Calculated properties

With PBEsol ΔSCF on r2SCAN+rVV10 geometries, we obtain for a surface Cu atom (bonded to 9 Cu, and to F of the adsorbate; level with the adsorbate-free surface's top heavy atom; one of 6 alike) beside reacted XeF2 (split into Xe (with no bond to the surface) and 2 × F (on Cu)) on clean Cu(111) (surface coverage 1.14 nm⁻²) (remark: its lab check passed, but had no case like this; other products may be lower) a core-level Cu 2p3/2 binding energy (from the Fermi level, calibrated to one measured line) of 932.37 eV and a core-level Cu 2p3/2 binding-energy shift (relative to the substrate's own line) of -0.44 eV.